[TPSS] zinc-blende boron monophosphide [F-43m], under uniaxial strain of +0.5% in the [111] direction: energy relative to the unstrained cell = 0.349 meV/atom, uniaxial stress, positive in tension = 2.005 GPa
[MACE-MPA-0 (machine-learned potential)] B2AsSb [R3m], -0.75% uniaxial strain along [0001]: energy relative to the unstrained cell = 0.550 meV/atom, uniaxial stress, positive in tension = -1.429 GPa
[r²SCAN] ordered Sn0.25Si0.75 [P-4m2], under biaxial strain of -0.75% in the (001) plane: energy relative to the unstrained cell = 1.165 meV/atom, mean in-plane stress, positive in tension = -1.092 GPa
[SCAN] ordered ZnS0.5Te0.5 [P3m1], under biaxial strain of +1% in the (0001) plane: energy relative to the unstrained cell = 2.044 meV/atom, mean in-plane stress, positive in tension = 1.509 GPa
[GGA-PBE] antifluorite disodium telluride, uniaxial [110] strain of +1.6%, laterally clamped: energy relative to the unstrained cell = 1.165 meV/atom, uniaxial stress, positive in tension = 0.537 GPa
[PBE+D3] boron nitride [F-43m], under biaxial strain of +1.5% in the (001) plane: energy relative to the unstrained cell = 6.918 meV/atom, mean in-plane stress, positive in tension = 12.65 GPa
[PET-MAD-S 1.6 (machine-learned potential)] bcc metallic lithium, under biaxial strain of -4.5% in the (001) plane: energy relative to the unstrained cell = -0.248 meV/atom, mean in-plane stress, positive in tension = 0.235 GPa
[GGA-PBEsol] cubic trilithium antimonide, under uniaxial strain of -1% in the [111] direction: energy relative to the unstrained cell = 0.637 meV/atom, uniaxial stress, positive in tension = -1.052 GPa
[GGA-PBEsol] cubic aluminium phosphide, [001], [110] shear strain component = +2.25%: energy relative to the unstrained cell = 1.918 meV/atom, shear stress = 1.333 GPa
[GGA-PBEsol] cubic sodium tetraselenoantimonate [I-43m], under biaxial strain of +1% in the (001) plane: energy relative to the unstrained cell = 0.306 meV/atom, mean in-plane stress, positive in tension = 0.388 GPa
[PBEsol+D3(BJ)] ordered Mg0.75Zn0.25O [Pm-3m], under biaxial strain of -1% in the (001) plane: energy relative to the unstrained cell = 2.234 meV/atom, mean in-plane stress, positive in tension = -3.829 GPa
[r²SCAN] ceria (cerium(IV) oxide) [Fm-3m], under biaxial strain of -2% in the (001) plane: energy relative to the unstrained cell = 15.02 meV/atom, mean in-plane stress, positive in tension = -8.585 GPa
[LDA] fluorite-type PtGa2 [Fm-3m], +2% equibiaxial strain in (110), other strain components zero (remark: doubtful): energy relative to the unstrained cell = 11.88 meV/atom
[PET-MAD-S 1.6 (machine-learned potential)] zinc-blende gallium(III) antimonide, under biaxial strain of +1% in the (110) plane: energy relative to the unstrained cell = 1.870 meV/atom, mean in-plane stress, positive in tension = 1.016 GPa
[PET-MAD-S 1.6 (machine-learned potential)] wurtzite zinc(II) oxide, under biaxial strain of -0.75% in the (0001) plane: energy relative to the unstrained cell = 0.932 meV/atom, mean in-plane stress, positive in tension = -1.697 GPa
[vdW-DF-cx] KLiTe [P4/nmm], under uniaxial strain of +1% in the [001] direction: energy relative to the unstrained cell = 0.218 meV/atom, uniaxial stress, positive in tension = 0.217 GPa
[LDA] ordered Mg0.5Hg0.5S [P-4m2], under biaxial strain of -2% in the (001) plane: energy relative to the unstrained cell = 2.909 meV/atom, mean in-plane stress, positive in tension = -1.013 GPa
[WC] AlB2P2As [I-4m2], under uniaxial strain of +1% in the [001] direction: energy relative to the unstrained cell = 0.917 meV/atom, uniaxial stress, positive in tension = 2.112 GPa
[SCAN] zinc-blende BeSe [F-43m], +2.4% uniaxial strain along [110], other dimensions held: energy relative to the unstrained cell = 4.681 meV/atom, uniaxial stress, positive in tension = 3.672 GPa
[PET-OMAD-S (machine-learned potential)] bismuth oxyselenide [I4/mmm], under biaxial strain of +1.5% in the (001) plane: energy relative to the unstrained cell = 6.679 meV/atom, mean in-plane stress, positive in tension = 3.593 GPa
[GFN1-xTB (tight binding)] ordered Si0.5Ge0.5 [P-6m2], under biaxial strain of +1.2% in the (0001) plane: energy relative to the unstrained cell = 3.284 meV/atom, mean in-plane stress, positive in tension = 1.847 GPa
[PET-OMat-S (machine-learned potential)] GaBAs2 [R3m], under uniaxial strain of +1.5% in the [0001] direction: energy relative to the unstrained cell = 2.209 meV/atom, uniaxial stress, positive in tension = 2.508 GPa
[MACE-MPA-0 (machine-learned potential)] V [Im-3m], +1.5% biaxial strain in the (110) plane, other dimensions held: energy relative to the unstrained cell = 6.668 meV/atom, mean in-plane stress, positive in tension = 5.157 GPa
[PET-MAD-S 1.6 (machine-learned potential)] lanthanum oxyselenide [P-3m1], uniaxial [0001] strain of +2.25%, laterally clamped: energy relative to the unstrained cell = 4.189 meV/atom, uniaxial stress, positive in tension = 3.000 GPa
[MACE-MPA-0+D3(BJ) (machine-learned potential)] 3R-CuRhO2, under biaxial strain of -0.8% in the (0001) plane: energy relative to the unstrained cell = 0.670 meV/atom, mean in-plane stress, positive in tension = -1.107 GPa
[PET-MAD-S 1.6 (machine-learned potential)] MgMoN2 [P6_3/mmc], under biaxial strain of +2% in the (0001) plane: energy relative to the unstrained cell = 14.90 meV/atom, mean in-plane stress, positive in tension = 12.09 GPa
[GGA-PBE] ordered AlAs0.5Sb0.5 [P-4m2], +2% equibiaxial strain in (001), other strain components zero: energy relative to the unstrained cell = 8.450 meV/atom, mean in-plane stress, positive in tension = 2.374 GPa
[Tersoff (force field)] GeSi3 [P3m1], -1.5% uniaxial strain along [0001]: energy relative to the unstrained cell = 2.427 meV/atom, uniaxial stress, positive in tension = -2.510 GPa
[PET-OMAD-S (machine-learned potential)] alpha-germanium monotelluride, +2.4% equibiaxial strain in (0001), other strain components zero: energy relative to the unstrained cell = 9.893 meV/atom, mean in-plane stress, positive in tension = 2.358 GPa
[PET-OMAD-S (machine-learned potential)] ordered In0.5Ga0.5P [P3m1], uniaxial [0001] strain of +3.6%, laterally clamped: energy relative to the unstrained cell = 13.25 meV/atom, uniaxial stress, positive in tension = 5.012 GPa
[CHGNet 0.3.0 (machine-learned potential)] ordered Si0.5Ge0.25Sn0.25 [P-4m2], under biaxial strain of +1% in the (001) plane: energy relative to the unstrained cell = 0.831 meV/atom, mean in-plane stress, positive in tension = 0.384 GPa
[PET-OMat-S (machine-learned potential)] sinoite (disilicon dinitride oxide), under uniaxial strain of +3% in the [010] direction: energy relative to the unstrained cell = 7.327 meV/atom, uniaxial stress, positive in tension = 6.548 GPa